Simulation summary

| Compound | Space group | System | Method | Result | experimental value |
|---|---|---|---|---|---|
| HfWO5 | No. 12 | Cm atomic arrangement with 86% mixed pairs | DFT (PBEsol) | D_calc 7.473 g/cc; nearest-neighbor distance averaged over all atoms 1.892 Å; lattice constant a 7.721 Å; b 7.775 Å; c lattice constant 6.833 Å; lattice parameter β (conventional cell) 106.6 ° | - |
| L12 ScIn3 | - | - | DFT (PBEsol) | D_calc 7.336 g/cc; nearest-neighbor distance averaged over all atoms 3.147 Å; lattice constant a 4.450 Å; average distance from the In site to its 12 nearest neighbors 3.147 Å | a = 4.477 Å (Cu3Au type) |